Simulation summary

Calculations on tetragonal BaFe8O24Sr11 (space group P4mm) with r²SCAN+U yield a magnetic moment of 0.00 μB/atom.
With r²SCAN+rVV10, we obtain for orthorhombic AlSi2Te3Zr3 (space group Pmmn) a magnetic moment of 0.00 μB/atom.
Calculations on trigonal Co20CsGe6 (space group P-3m1) with r2SCAN yield a magnetic moment of 1.27 μB/atom.
With r2SCAN, we obtain for tetragonal BeLa3N3 (space group P4/mmm) a magnetic moment of 0.00 μB/atom.